DFT results

Formula & Symmetry & Case & Method & Remark & Result \\
\hline
NbCsTeO$_{6}$ & Imma, No. 74 & neutral vacancy on the O sublattice & PBEsol & - & vacancy-induced Δμ$_{tot}$ 0.00 μB \\
CsCo3In4 & R-3m & - & r²SCAN+rVV10 & - & bulk modulus B 37 GPa \\
ZnCu$_{2}$GeO$_{4}$ & C2/m, No. 12 & - & r2SCAN & - & D$_{calc}$ 6.16 g/cm³; E$_{hull}$ (compound itself excluded from the hull) 36 meV per atom; E$_{coh}$ 4.33 eV per atom \\
Ba2HfNbC2ON & Pmma & - & r2SCAN & - & volume per atom 17.7 Å³/atom \\
W$_{14}$O$_{43}$ & P$\bar{1}$, No. 2 & - & r2SCAN & - & D$_{calc}$ 6.86 g/cm³; E$_{hull}$ (compound itself excluded from the hull) 35 meV per atom; E$_{coh}$ 6.34 eV per atom \\
Ga3RhO6 & R-3 & - & r2SCAN & - & magnetic moment 0.00 μB/atom \\
Ba3PbO & Imma & (121) surface & r2SCAN & on (121), N next to Ba, H to Ba and O & r2SCAN activation energy for dissociation of adsorbed NH$_{3}$ 0.13 eV; NH$_{3}$ dissociation TS energy (r2SCAN) -0.38 eV \\
(021)-oriented TiHfO$_{4}$ surface & P2/c, No. 13 & - & r2SCAN & - & surface energy σ 1.43 J m⁻² \\
Ba2La2As3 & R-3m & - & optB86b-vdW & - & magnetic moment 0.00 μB/atom \\
Pt$_{6}$TiMg & Fm$\bar{3}$m, No. 225 & - & r2SCAN & - & volume per atom 15.1 Å³/atom \\
AsBr3Sr3 & Pm-3m, no. 221 & (210) face & r2SCAN & - & surface energy σ 0.48 J m⁻² \\
Nb$_{8}$LiO$_{16}$ & P$\bar{1}$, No. 2 & - & r²SCANh & the magnetic order is undecided & maximum on-site magnetic moment 0.18 μB; saturation magnetization 0.04 T \\